With DFT (PBEsol), we obtain for NbTaLi2O6 (R3) an alloy formation enthalpy from the R3c parent compounds LiTaO3 and LiNbO3 of 1.488 meV/atom.